Simulation summary

Compound; System; Method; Remark; Fundamental frequency in the Morse oscillator model [cm-1]
amorphous SiO₂ slab bearing 4.1 OH per square nanometer of surface; "band of the O-H stretch of hydrogen-bonded OH bonded to Si (mixed with the O-H stretch of weakly hydrogen-bonded OH bonded to Si; the higher in wavenumber of 2 such; one mode per cell) at the reacting site before the step O-H* + O-Si(nPr)Cl2* → (O)2Si(nPr)Cl* + HCl (earlier: Si(nPr)Cl3 binds at O-H and loses Cl as HCl), simulation cell of 1.5 nm²"; r²SCAN+rVV10; "such values missed their lab check in r2SCAN+rVV10; one small patch, and a learned potential made the glass; rough for a hydrogen-bonded group"; 3535